Computed values

| Formula | System | Theory | Remark | Result |
|---|---|---|---|---|
| amorphous Si3N4 with 4.3 NH2 and 4.3 NH per nm² | surface N atom (bonded to H and Si, and to Hf of the adsorbate; 0.8 Å below the adsorbate-free surface's top heavy atom) beside the adsorbed product of the step N-H* + Hf(NMe2)4 → N-Hf(NMe2)3* + HNMe2, coverage 0.86 per nm² | PBEsol ΔSCF on r2SCAN+rVV10 geometries | its lab check passed, but had no case like this; one small patch, and a learned potential made the glass; the surface is metastable, as it has a lower form; the product may have lower forms | N 1s BE (vs. E_vac of the adsorbate-free surface, one-point calibration to experiment) 401.21 eV; N 1s binding energy shift relative to the substrate peak 0.04 eV |
| α-cristobalite SiO2(101) slab with single (Q3) silanols at a coverage of 4.9 nm⁻² | N atom (in C12H31AlN3; bonded to 2 C and Al) of reacted Al(NEt2)3 (turned into C12H31AlN3 (with H from the slab, on O)), at a coverage of 0.61/nm² | r2SCAN ΔSCF on r2SCAN+rVV10 geometries | its lab check passed, but had no case like this; other products may be lower | N 1s BE (vs. E_vac of the adsorbate-free surface, one-point calibration to experiment) 402.84 eV |
| Ru(0001)-p(2×2)-O (θ = 1/4, hcp sites) | N atom (bonded to 3 Ru of the surface) of adsorbed atomic N, at a coverage of 0.99/nm² | r2SCAN ΔSCF on r2SCAN+rVV10 geometries | - | N 1s XPS peak position on a Fermi-referenced binding-energy scale calibrated with one measured line 396.86 eV |
| AlN (10-10) face with all top aluminum sites singly occupied by NH2 and all top nitrogen sites singly occupied by hydrogen | N atom (in C6H18HfN3; bonded to 2 C and Hf; one of 3 alike) of the adsorbed product of the step N-H* + Hf(NMe2)4 → N-Hf(NMe2)3* + HNMe2, at a coverage of 1.08/nm² | HSE06 ΔSCF on r2SCAN+rVV10 geometries | its lab check passed, but had no case like this; the product may have lower forms | N 1s BE (vs. E_vac of the adsorbate-free surface, one-point calibration to experiment) 401.42 eV; N 1s binding energy shift relative to the substrate peak 0.48 eV |
| hydroxylated monoclinic HfO2(-111), with 2.3 terminal OH and 2.3 bridging OH per nm² | N atom (in C10H24MoN3; bonded to C and Mo) of the adsorbed product of the step O-H* + Mo(NtBu)2(NMe2)2 → O-Mo(NtBu)2(NMe2)* + HNMe2, coverage 0.76 per nm² | PBEsol ΔSCF on r2SCAN+rVV10 geometries | its lab check passed, but had no case like this; the product may have lower forms | N 1s BE (vs. E_vac of the adsorbate-free surface, one-point calibration to experiment) 402.77 eV |
| clean TiN(100) | surface N atom (bonded to 5 Ti, and to Hf of the adsorbate; 0.3 Å above the adsorbate-free surface's top heavy atom) beside intact adsorbed HfCp(NMe2)3, at a coverage of 0.86/nm² | RPBE ΔSCF on r2SCAN+rVV10 geometries | its lab check passed, but had no case like this | N 1s XPS peak position on a Fermi-referenced binding-energy scale calibrated with one measured line 397.33 eV; N 1s binding energy shift relative to the substrate peak 0.11 eV |